When two H sitting in one O vacancy of amorphous In-Ga-Zn oxide having In:Ga:Zn = 3:1:1 is calculated with HISS (remark: a learned potential made the glass; not checked against measurements), the spread (1σ) over sites in the reaction energy per H of H2 gas filling the vacancy, with charge 0 empty and 0 filled and the Fermi energy at the CBM is 0.24 eV and the spread (1σ) over sites in the reaction energy per H of H2 gas filling the vacancy, with charge +2 empty and 0 filled and the Fermi energy at the CBM is 0.39 eV.
When a two-H O-vacancy complex in a-InGaZnO4 cooled at 270×10¹² K s⁻¹ is calculated with HSE06 (relaxed in HSE06) (remark: a learned potential made the glass; not checked against measurements), the spread (1σ) over sites in the reaction energy per H of H2 gas filling the vacancy, with charge 0 empty and 0 filled and the Fermi energy at the CBM is 0.24 eV and the spread (1σ) over sites in the reaction energy per H of H2 gas filling the vacancy, with charge +2 empty and 0 filled and the Fermi energy at the CBM is 0.42 eV.
When two H sitting in one O vacancy of amorphous In-Ga-Zn oxide having In:Ga:Zn = 1:1:2 is calculated with DD-PBE0 (remark: a learned potential made the glass; not checked against measurements), the spread (1σ) over sites in the reaction energy per H of H2 gas filling the vacancy, with charge 0 empty and 0 filled and the Fermi energy at the CBM is 0.20 eV and the spread (1σ) over sites in the reaction energy per H of H2 gas filling the vacancy, with charge +2 empty and 0 filled and the Fermi energy at the CBM is 0.25 eV.
When an O vacancy that has trapped two H in amorphous In–Ga oxide of composition In:Ga = 3:1 is calculated with HSE06 (remark: a learned potential made the glass; not checked against measurements), the spread (1σ) over sites in the reaction energy per H of H2 gas filling the vacancy, with charge 0 empty and 0 filled and the Fermi energy at the CBM is 0.09 eV and the spread (1σ) over sites in the reaction energy per H of H2 gas filling the vacancy, with charge +2 empty and 0 filled and the Fermi energy at the CBM is 0.33 eV.
We ran HISS on an O vacancy that has trapped two H in amorphous Ga–Zn oxide of composition Ga:Zn = 1:1 (remark: a learned potential made the glass; not checked against measurements) and found that its spread (1σ) over sites in the reaction energy per H of H2 gas filling the vacancy, with charge 0 empty and 0 filled and the Fermi energy at the CBM is 0.29 eV and its spread (1σ) over sites in the reaction energy per H of H2 gas filling the vacancy, with charge +2 empty and 0 filled and the Fermi energy at the CBM is 0.36 eV.
When an O vacancy occupied by a single H atom in amorphous In-Ga-Zn-O (In:Ga:Zn = 10:1:1) is calculated with r2SCAN (remark: a learned potential made the glass; not checked against measurements), the spread (1σ) over sites in the reaction energy per H of H2 gas filling the vacancy, with charge 0 empty and +1 filled and the Fermi energy at the CBM is 0.30 eV and the spread (1σ) over sites in the reaction energy per H of H2 gas filling the vacancy, with charge +2 empty and +1 filled and the Fermi energy at the CBM is 0.35 eV.
We ran HSE06 (relaxed in HSE06) on an O vacancy holding two H in amorphous In-Ga oxide (In:Ga = 1:1) (remark: a learned potential made the glass; not checked against measurements) and found that its spread (1σ) over sites in the reaction energy per H of H2 gas filling the vacancy, with charge 0 empty and 0 filled and the Fermi energy at the CBM is 0.20 eV and its spread (1σ) over sites in the reaction energy per H of H2 gas filling the vacancy, with charge +2 empty and 0 filled and the Fermi energy at the CBM is 0.41 eV.
When a single H substituting for one O in amorphous In–Zn oxide of composition In:Zn = 1:5 is calculated with HSE06 (relaxed in HSE06) (remark: a learned potential made the glass; not checked against measurements), the spread (1σ) over sites in the reaction energy per H of H2 gas filling the vacancy, with charge 0 empty and +1 filled and the Fermi energy at the CBM is 0.32 eV and the spread (1σ) over sites in the reaction energy per H of H2 gas filling the vacancy, with charge +2 empty and +1 filled and the Fermi energy at the CBM is 0.44 eV.
We ran r2SCAN on an O vacancy holding one H in amorphous In-Zn oxide (In:Zn = 1:1) (remark: a learned potential made the glass; not checked against measurements) and found that its spread (1σ) over sites in the reaction energy per H of H2 gas filling the vacancy, with charge 0 empty and +1 filled and the Fermi energy at the CBM is 0.28 eV and its spread (1σ) over sites in the reaction energy per H of H2 gas filling the vacancy, with charge +2 empty and +1 filled and the Fermi energy at the CBM is 0.36 eV.
When an O vacancy occupied by a single H atom in amorphous In-Ga-Zn-O (In:Ga:Zn = 5:1:3) is calculated with r2SCAN (remark: a learned potential made the glass; not checked against measurements), the spread (1σ) over sites in the reaction energy per H of H2 gas filling the vacancy, with charge 0 empty and +1 filled and the Fermi energy at the CBM is 0.29 eV and the spread (1σ) over sites in the reaction energy per H of H2 gas filling the vacancy, with charge +2 empty and +1 filled and the Fermi energy at the CBM is 0.31 eV.
We ran DD-PBE0 on an O vacancy holding two H in amorphous In-Ga-Zn oxide (In:Ga:Zn = 4:2:3) (remark: a learned potential made the glass; not checked against measurements) and found that its spread (1σ) over sites in the reaction energy per H of H2 gas filling the vacancy, with charge 0 empty and 0 filled and the Fermi energy at the CBM is 0.11 eV and its spread (1σ) over sites in the reaction energy per H of H2 gas filling the vacancy, with charge +2 empty and 0 filled and the Fermi energy at the CBM is 0.18 eV.
When an O vacancy holding two H in amorphous In-Ga-Zn oxide (In:Ga:Zn = 3:2:1) is calculated with HSE06 (remark: a learned potential made the glass; not checked against measurements), the spread (1σ) over sites in the reaction energy per H of H2 gas filling the vacancy, with charge 0 empty and 0 filled and the Fermi energy at the CBM is 0.24 eV and the spread (1σ) over sites in the reaction energy per H of H2 gas filling the vacancy, with charge +2 empty and 0 filled and the Fermi energy at the CBM is 0.28 eV.